Computed values

trigonal CoPtPd2Si5 in #156, +1.5% uniaxial deformation along [0001] by HSEsol+SOC -> density of states within about 0.2 eV of the Fermi level 0.268 states/eV per atom, energy relative to the unstrained cell 1.579 meV/atom, uniaxial stress, positive in tension 1.748 GPa
monoclinic Re2MoTe6 in #12, P = 8 GPa by HLE17 -> density of states within about 0.2 eV of the Fermi level 0.539 states/eV per atom